Crystal, System, Theory, Remark, Result
model 2 of the a-SiO2/a-InGaZnO4 interface with a nearby oxygen vacancy, 0.4 Å into the amorphous SiO2 from interface 1, TASK, one site in one model; includes a wider rearrangement of the stack; the same calculation in HSE06 missed its lab check, "ε(+2/0) − E_VBM, a-InGaZnO4 0.81 eV"
"V_O complex with 2 N replacing 2 neighboring O, near the a-Al2O3/a-InGaZnO4 interface", 6.4 Å into the amorphous InGaZnO4 from interface 1, HSE06, one site in one model; a metastable level; includes a wider rearrangement of the stack; this method missed its lab check, "ε(+1/0) − E_VBM, a-InGaZnO4 1.18 eV"